[r²SCAN+SOC] 1T-ZrTe2 [P-3m1] (remark: The undoped crystal's own electrons and holes change the coefficient by 10 μV/K or more up to 10²⁰ per cm³ at 300 K, up to 10²¹ at 600 K and up to 10²¹ at 900 K, and the second set's often at heavier doping and lower temperature too. Those values, of which some even have their sign reversed, hang on the overlap, and on giving electrons and holes the same relaxation time. r2SCAN can close a real gap. HSE06 gives these bands no gap): intrinsic Seebeck coefficient at 300 K = -16 μV K⁻¹, intrinsic Seebeck coefficient at 600 K = -29 μV K⁻¹, intrinsic Seebeck coefficient at 900 K = -35 μV K⁻¹